{"compound": "NbSe2", "system": "two-dimensional crystal, both in-plane lattice constants changed by +0.5%", "method": "DFT-LDA", "calculated band gap [eV]": 0.00}
{"compound": "PdNi3Mn4", "space_group": "Im-3m", "system": "at p = 12 GPa", "method": "GGA-PBEsol", "density of states within about 0.4 eV of the Fermi level [states/eV per atom]": 0.826, "largest spin moment on one atom [μB]": 3.096}
{"compound": "PbI2", "system": "two-dimensional crystal", "method": "GGA-PBEsol", "mean in-plane Young's modulus of the sheet [N/m]": 13.60}
{"compound": "ZrPtS4", "space_group": "C2/m", "method": "PBE+D3(BJ)", "lattice constant a [Å]": 12.57, "lattice constant b [Å]": 3.589, "lattice constant c [Å]": 5.853, "density [g/cm³]": 5.714, "mean distance to the nearest neighbour [Å]": 2.448, "β of the conventional cell [°]": 114.2}
{"compound": "IrPt7Si8", "space_group": "Pm", "system": "-1.5% biaxial strain in the (100) plane", "method": "MACE-MPA-0 (machine-learned potential)", "volume [Å³/atom]": 14.9}
{"compound": "MoTaO4", "space_group": "P-421m", "method": "PET-OMat-S (machine-learned potential)", "remark": "doubtful: it relaxed to a cell whose proportions differ from the given one's by over 8%", "shear modulus (Hill average) [GPa]": 86.19, "Young's modulus (Hill average) [GPa]": 226.7, "elastic constant C11 [GPa]": 260.7, "elastic constant C12 [GPa]": 184.5, "elastic constant C13 [GPa]": 146.8, "elastic constant C33 [GPa]": 367.9}
{"compound": "L12 PtNi3", "space_group": "Pm-3m", "method": "optB86b-vdW", "elastic constant C44 [GPa]": 131.5, "largest spin moment on one atom [μB]": 0.679}
{"compound": "GeNiSi", "space_group": "F-43m", "system": "biaxial ε_∥ = +2%, (001) plane", "method": "PET-MAD-S 1.6 (machine-learned potential)", "energy relative to the unstrained cell [meV/atom]": 6.732, "mean in-plane stress, positive in tension [GPa]": 3.741}
{"compound": "cubic Li3Bi", "space_group": "Fm-3m", "system": "+2.4% biaxial strain in the (001) plane, other dimensions held", "method": "GW (G0W0@PBE)", "calculated smallest direct gap [eV]": 1.582}
{"compound": "SnHfPb2O6", "space_group": "P4/mmm", "method": "WC", "electron effective mass [m_e]": 0.28}
{"compound": "B3 AlSb", "experiment": "hole mass = 0.4 m_e", "method": "mBJ", "hole mass (harmonic mean over directions) [m_e]": 0.224}
{"compound": "FeNi3", "space_group": "Cmmm", "method": "GGA-PBEsol", "density [g/cm³]": 9.094, "mean distance to the nearest neighbour [Å]": 2.456, "lattice constant a [Å]": 4.913, "lattice constant b [Å]": 7.008, "lattice constant c [Å]": 2.460, "mean distance from the Fe site to its 12 nearest neighbours [Å]": 2.465}
{"compound": "orthorhombic Na2CrO4", "space_group": "Cmcm", "method": "B3LYP", "remark": "doubtful", "calculated band gap [eV]": 4.49}
{"compound": "B2PN", "space_group": "P-4m2", "system": "ε_biax = -2.4% in the (001) plane, all other strains zero", "method": "HSE06 hybrid DFT", "calculated band gap [eV]": 1.34}
{"compound": "AuCo", "space_group": "R-3m", "method": "PET-OMat-S (machine-learned potential)", "volume [Å³/atom]": 14.8}
{"compound": "PtFe2Ru", "space_group": "P4/mmm", "system": "+0.8% [110] uniaxial strain", "method": "GGA-PBEsol", "volume [Å³/atom]": 12.8}